Compound & Space group & Case & Method & Minimum optical phonon frequency ω$_{min}$ at the Γ point (imaginary modes negative) [cm⁻¹] \\
\hline
wurtzite ZnS & P63mc & -3% biaxial strain in the (11-20) plane & PBEsol & 62.08 \\
Au3Al5 & Pmmm & - & MACE-MPA-0 (machine-learned potential) & -49.85 \\